Calculated properties

1. Al6Cu5Ir (Immm, No. 71): r²SCAN states at the Fermi level per eV per atom of its element (Ir 5d) 0.21, states at the Fermi level per eV per atom of its element (Cu 3d) 0.050, states at the Fermi level per eV per atom of its element (Al 3p) 0.17
2. C5Ta2Ti4 (C2/m, No. 12): r²SCAN states at the Fermi level per eV per atom of its element (Ti 3d) 0.55, states at the Fermi level per eV per atom of its element (Ta 5d) 0.38, states at the Fermi level per eV per atom of its element (C 2p) 0.090